First-principles data

When VMoSe4 (P-6m2) is calculated with r²SCAN+rVV10, the magnetic moment is 0.17 μB/atom.
When CaNi(SO4)2 (C2/m) is calculated with HSE06, the sizes of the largest moments within atomic spheres (Ni) is 1.75 μB.
When AlGeF5 (Immm) is calculated with r2SCAN, the field gradient Vzz (Al) is -1.36 ×10²¹ V/m², the field gradient's asymmetry (Al) is 0.77, the quadrupole coupling size (Al) is 4.83 MHz, the highest NQR line (Al) is 1.33 MHz, the field gradient Vzz (Ge) is -4.65 ×10²¹ V/m² and the field gradient's asymmetry (Ge) is 0.66.
We ran r2SCAN on Y6CoGa2 (P-62m) and found that its plasma frequency is 2.52 eV, its rms Fermi velocity is 2.68 ×10⁵ m/s, its resistivity times mean free path is 24.7 ×10⁻¹⁶ Ω m², its lowest plasma frequency is 1.35 eV, its highest plasma frequency is 3.93 eV and its resistivity times mean free path along best axis is 11.5 ×10⁻¹⁶ Ω m².
We ran r2SCAN on MgNiPt2 (P4/mmm) and found that its magnetic moment is 0.30 μB/atom.
We ran r2SCAN on ZrFeCoP2 (I-4m2) and found that its field gradient Vzz (Co) is 1.06 ×10²¹ V/m², its field gradient's asymmetry (Co) is 0.00, its quadrupole coupling size (Co) is 10.8 MHz, its highest NQR line (Co) is 2.31 MHz, its field gradient Vzz (P) is 4.82 ×10²¹ V/m² and its field gradient's asymmetry (P) is 0.25.
We ran r2SCAN on Sr3In4Ge4 (Immm) and found that its permittivity at 633 nm (ε1) is -2.8 and its permittivity at 633 nm (ε2) is 24.
We ran HSE06 on Cs2TlPdF6 (Fm-3m) and found that its sizes of the largest moments within atomic spheres (Pd) is 0.63 μB.
When C11H12BrClN2O2 (P-1) is calculated with r²SCAN+rVV10, the nearest neighbours (H–O) is 0.98 Å, the nearest neighbours (H–N) is 1.04 Å, the nearest neighbours (C–H) is 1.08 Å, the nearest neighbours (C–O) is 1.22 Å, the nearest neighbours (C–N) is 1.33 Å and the nearest neighbours (C–C) is 1.36 Å.
When Rb3Dy3HfS8 (R-3m) is calculated with r²SCAN+rVV10, the electron density of states mass is 0.64 m_e, the effective density of conduction states at 300 K is 1.3e+19 per cm³, the distance to the next conduction band is 0.25 eV, the hole mass is 0.86 m_e, the hole density of states mass is 2.0 m_e and the effective density of valence states at 300 K is 7.2e+19 per cm³.
When Ti5TaC3 (C2/m) is calculated with r2SCAN, the colour CIELAB (L*) is 72, the colour CIELAB (a*) is -1, the colour CIELAB (b*) is -1 and the colour CIELAB (C*) is 1.
We ran r²SCAN+rVV10 on CsH2Br3 (C2/c) and found that its quadrupole coupling size (H) is 0.061 MHz and its highest NQR line (H) is 0.046 MHz.
We ran r2SCAN on Sc6NbO12 (R-3) and found that its field gradient Vzz (Sc) is -4.02 ×10²¹ V/m², its field gradient's asymmetry (Sc) is 0.84, its quadrupole coupling size (Sc) is 21.4 MHz, its highest NQR line (Sc) is 4.23 MHz, its field gradient Vzz (Nb) is 7.90 ×10²¹ V/m² and its field gradient's asymmetry (Nb) is 0.00.
We ran r2SCAN on GdTiSbO6 (P312) and found that its sizes of spin moments (with spin-orbit coupling, Gd) is 6.85 μB and its net spin moment (with spin-orbit coupling) is 6.97 μB per formula unit.
We ran r2SCAN on Pt2In2Ga (Immm) and found that its width of hyperbolic range is 0.00 eV and its mean interband ε2 from 800 to 2500 nm is 17.
We ran r2SCAN on V3Cr2 (I4/mmm) and found that its mean Bader charge (V) is 0.33 e and its mean Bader charge (Cr) is -0.50 e.